When elpasolite cesium sodium yttrium fluoride is calculated with r2SCAN+rVV10, the formation energy from the elements is -3.65 eV/atom. When ScZrGe (space group No. 129) is calculated with DFT (r2SCAN), the formation energy from the elements is -0.75 eV/atom. We ran r2SCAN+U on V₂O₃F (space group No. 7) and found that its formation energy from the elements is -2.64 eV/atom. When Rb₂LiAlF₆ (space group No. 123) is calculated with r2SCAN0, the formation energy from the elements is -3.50 eV/atom. We ran DFT (r2SCAN) on SrAu₂Ga₂ (space group No. 129) and found that its formation energy from the elements is -0.64 eV/atom. We ran DFT (r2SCAN) on CaCu₂P₂ (space group No. 139) and found that its formation energy from the elements is -0.65 eV/atom. We ran DFT (r2SCAN) on BiCuF₆ (space group No. 14) and found that its formation energy from the elements is -2.10 eV/atom. We ran rev-vdW-DF2 on tin(II) oxide (SnO) (space group No. 161) and found that its formation energy from the elements is -1.31 eV/atom. In the lab, SnO (tetragonal, P4/nmm) shows a formation enthalpy of -286 kJ/mol. When NbO₂I (space group No. 62) is calculated with DFT (PBE), the formation energy from the elements is -2.00 eV/atom. When LaPtCu (space group P63/mmc) is calculated with DFT (PBEsol), the formation energy from the elements is -0.69 eV/atom. When Zr₅Ge₃Si (space group No. 193) is calculated with DFT (r2SCAN), the formation energy from the elements is -0.89 eV/atom. We ran DFT (r2SCAN) on Mn₂FeCo₂Ge (space group No. 164) and found that its formation energy from the elements is -0.10 eV/atom. When Cs₂Pb₂S₃ (space group No. 155) is calculated with DFT (r2SCAN), the formation energy from the elements is -0.90 eV/atom. When Na₄NiOF₄ (space group No. 160) is calculated with r2SCAN+U, the formation energy from the elements is -2.55 eV/atom. We ran DFT (r2SCAN) on Ca₂BC₂N₂(CN) (space group No. 1) and found that its formation energy from the elements is -0.39 eV/atom. When RbCrTi₃O₈ (space group No. 8) is calculated with r2SCAN+rVV10, the formation energy from the elements is -3.09 eV/atom. When EuBi2S4 (space group R-3m) is calculated with DFT (r2SCAN), the formation energy from the elements is -0.97 eV/atom. We ran DFT (r2SCAN) on Mn₆Fe₃Ga (space group No. 109) and found that its formation energy from the elements is 0.01 eV/atom. We ran DFT (PBE) on Mg₂Ti₃Ta₂O₁₃ (space group No. 6) (NM calculation) and found that its formation energy from the elements is -2.88 eV/atom. We ran DFT (r2SCAN) on Fe₂BS (space group No. 194) and found that its formation energy from the elements is -0.02 eV/atom. When NaGaB₂O₅ (space group No. 9) is calculated with DFT (r2SCAN), the formation energy from the elements is -2.35 eV/atom. We ran r2SCAN+U on K₂Mn₂(SO₄)₃ (space group No. 19) and found that its formation energy from the elements is -1.97 eV/atom. When LiCo₂O₄ (space group No. 10) is calculated with DFT (r2SCAN), the formation energy from the elements is -1.48 eV/atom. When Li₄Mn₂P₃ (space group No. 21) is calculated with DFT (r2SCAN), the formation energy from the elements is -0.72 eV/atom.